Crystal & Theory & Remark & Result & experimental value \\
\hline
monolayer SnS2 on Ta2Se & r2SCAN+rVV10 with HSE06 band edges & this method failed a lab check: a barrier's change between two contacts, against spectra & electron barrier height 0.209 eV; hole barrier height 2.255 eV & - \\
Ir$_2$P deposited on GaN(000$\bar{1}$) & r2SCAN with HSE06 band edges & this method failed its lab check & electron barrier height 1.53 eV; hole barrier height 1.62 eV & - \\
SnO$_2$(110) (rutile type) with an Ag(111) overlayer & r2SCAN+rVV10 with HSE06 band edges & - & electron barrier height -0.34 eV & Ag on SnO2: Schottky barrier for electrons 0.65 eV (298 K, photoresponse) \\
WNi$_4$ deposited on ZnO(10$\bar{1}$0) & r2SCAN with HSE06 band edges & this method failed its lab check & electron barrier height -0.01 eV; hole barrier height 2.51 eV & - \\
TiTe deposited on GaN(000$\bar{1}$) & r2SCAN with HSE06 band edges & this method failed its lab check & electron barrier height 1.16 eV; hole barrier height 1.99 eV & - \\
C2/m CuAl(001)/P$\bar{3}$m1 CaMg$_2$As$_2$(0001) Schottky contact & r2SCAN+rVV10 with HSE06 band edges & this method failed a lab check: a barrier's change between two metals on one substrate & electron barrier height 1.02 eV; hole barrier height 0.82 eV & - \\
4H-SiC channel with a Ta$_{0.7}$Si$_{0.3}$O$_{1.71}$N$_{0.43}$ dielectric & r2SCAN with hybrid band edges & a learned potential made the glass; this method failed a lab check: barrier for electrons & band offset CBM(insulator) − CBM(semiconductor) 0.168 eV & - \\
GaN channel with a Ga$_{0.6}$Mg$_{0.4}$O$_{1.11}$N$_{0.12}$ dielectric & r2SCAN with hybrid band edges & a learned potential made the glass; this method failed a lab check: barrier for electrons & band offset CBM(insulator) − CBM(semiconductor) 0.54 eV & - \\
Rh$_2$P deposited on diamond(001) & r2SCAN with HSE06 band edges & this method failed its lab check & electron barrier height 4.54 eV; hole barrier height 0.75 eV & - \\
WSi2 on Si(111), with segregated Be & r2SCAN with HSE06 band edges & this method failed its lab check & electron barrier height 0.76 eV; hole barrier height 0.36 eV & - \\
monolayer GeS on ZrN(100) & r2SCAN+rVV10 with HSE06 band edges & the sheet didn't stay whole; this method failed a lab check: a barrier's change between two contacts, against spectra & electron barrier height 0.365 eV; hole barrier height 2.035 eV & - \\
monolayer WSe2 on Ca2N & r2SCAN+rVV10 with HSE06 band edges & this method failed a lab check: a barrier's change between two contacts, against spectra & electron barrier height 0.633 eV; hole barrier height 1.116 eV & - \\
ZrSi deposited on Si(001), with segregated Pt & r2SCAN with HSE06 band edges & this method failed its lab check & electron barrier height 0.61 eV; hole barrier height 0.51 eV & - \\
P$\bar{6}$2m TaN(11$\bar{2}$0)/I4$_1$/amd HfSiO$_4$(110) Schottky contact & r2SCAN+rVV10 with HSE06 band edges & this method failed a lab check: a barrier's change between two metals on one substrate & electron barrier height 3.21 eV; hole barrier height 4.08 eV & - \\
Pm$\bar{3}$m ScAl$_3$(100)/P2$_1$/m In$_6$S$_7$(101) Schottky contact & r2SCAN+rVV10 with HSE06 band edges & this method failed a lab check: a barrier's change between two metals on one substrate & electron barrier height 0.20 eV; hole barrier height 0.50 eV & - \\
ZrSi$_2$ deposited on Si(001), with segregated Ir & r2SCAN with HSE06 band edges & this method failed its lab check & electron barrier height 0.30 eV; hole barrier height 0.81 eV & - \\